According to WC, Ca$_2$BiTaO$_6$ (C2/m, #12) (remark: doubtful: it includes the strain energy of another functional's geometry) has a ΔH$_f$ of -2.60 eV atom⁻¹.

At the DFT-PBEsol level, NiRh$_2$S$_4$ (Fd$\bar{3}$m, #227) shows a ΔH$_f$ of -0.56 eV atom⁻¹.

At the RPA@r2SCAN level, SrZrWO6 (P312) shows a ΔH$_f$ of -2.99 eV atom⁻¹.

At the SevenNet-l3i5 (machine-learned potential) level, ScGaO$_3$ (R$\bar{3}$c, #167) shows a ΔH$_f$ of -2.51 eV atom⁻¹.

According to PET-OMat-S (machine-learned potential), MgAg$_4$Sn (F$\bar{4}$3m, #216) has a ΔH$_f$ of -0.06 eV atom⁻¹.

At the DFT-r2SCAN level, Rh2Sn3Pb (Fmm2) shows a ΔH$_f$ of -0.28 eV atom⁻¹.

At the MS1 level, MgIr$_2$Al$_2$ (Pmmn, #59) (remark: doubtful: it includes the strain energy of another functional's geometry) shows a ΔH$_f$ of -0.60 eV atom⁻¹.

At the SCAN level, CsK$_2$I$_3$ (P$\bar{3}$m1, #164) (remark: doubtful: it includes the strain energy of another functional's geometry) shows a ΔH$_f$ of -1.83 eV atom⁻¹.

At the rVV10 level, C$_{26}$H$_8$Br$_2$F$_{14}$N$_2$O$_4$ (P$\bar{1}$, #2) shows a ΔH$_f$ of -0.72 eV atom⁻¹.

According to optB88-vdW, Si2C3 (Imma) (remark: doubtful: it includes the strain energy of another functional's geometry) has a ΔH$_f$ of 0.54 eV atom⁻¹.

According to WC, HfNb2Si2C5 (P3m1) (remark: doubtful: it includes the strain energy of another functional's geometry) has a ΔH$_f$ of 0.02 eV atom⁻¹.

At the DFT-PBEsol level, MnFeCo2As2 (Pmc21) shows a ΔH$_f$ of -0.26 eV atom⁻¹.